crystal, case, theory, remark, result
Si dangling bond with three N back-bonds plus an added Cl atom near the interface between Si3N4 and the polar faces of Al0.25Ga0.75N, 1.0 Å from the N-face Al0.25Ga0.75N (000-1) interface (interface 2) into the amorphous Si3N4, HISS, "one site in one model; the site was built around H, so may be tight; a lower structure may be missing; not checked against measurements", "passivation energy ΔE_pass w.r.t. molecular Cl2 at EF − E_VBM = Eg/2 in Al0.25Ga0.75N (< 0 if exothermic) -1.41 eV; ΔE_pass for HCl → 1/2 H2 passivation (exothermic < 0), EF at midgap of Al0.25Ga0.75N -0.39 eV"
Si2N2O/Si(001) interface, "Si dangling bond (backed by three Si, a centre of the Pb family) with added Cl near the interface, d_int = 0.9 Å (in Si, from interface #1)", r²SCAN, "one site in one model; the site was built around H, so may be tight; a lower structure may be missing; not checked against measurements", "passivation energy relative to Cl2 molecules (negative if exothermic) with the Fermi level at Si midgap -1.48 eV; reaction energy for passivation by HCl with release of 1/2 H2 (EF at Si mid-gap, negative = exothermic) -0.51 eV"